At the HSE12s level, the (010) surface of K3Na2I5 [Immm] (10.3 Å film) (remark: doubtful: it includes the strain energy of another functional's geometry) shows a surface energy of 0.08 J/m².
At the HSE06 level, a Se_i[0] center in Be2CdSe5Zn2 [R3m] (40-atom host supercell, chemical potentials taken from the elemental phases) (remark: doubtful: it includes the strain energy of another functional's geometry) shows an energy of formation of 1.90 eV.
At the GGA-PBEsol level, a (001)-cut slab of Sn2Sr5 (thickness ≈ 8 Å, Al substituted for the outermost Sn) shows an electron work function of 2.90 eV.
According to DD-r2SCANH, an O_i[0] center in S2SeZn3 [I-4m2] (supercell of 30 atoms) has a theoretical largest energy gap near the Fermi level of 3.386 eV and a theoretical gap between the highest occupied and lowest unoccupied levels of 3.386 eV.
At the HISS level, a (010)-oriented CuNi3 surface [C2/m] (4.9 Å slab) (remark: doubtful: the run may have ended in a false, metastable or unconverged electronic or spin state) shows a N(E) within ~0.2 eV of E_F of 0.240 states/eV per atom, a spin polarization ratio near the Fermi energy of 4.56 % and a maximum local spin moment of 0.981 μB.
According to BEEF-vdW, the (100) surface of UCoP2 [P4/nmm] (5.5 Å film) has a N(E) within ~0.2 eV of E_F of 1.440 states/eV per atom, a spin polarization ratio near the Fermi energy of 51.56 % and a maximum local spin moment of 2.281 μB.
According to HSE06, C14 Ru2Y (remark: doubtful: it includes the strain energy of another functional's geometry) has an E_form of -0.34 eV per atom.
At the optB88-vdW level, a (10-10)-oriented Pb3Se2Te surface [P-3m1] (11.4 Å slab) shows an E_vac − E_VBM of 4.99 eV.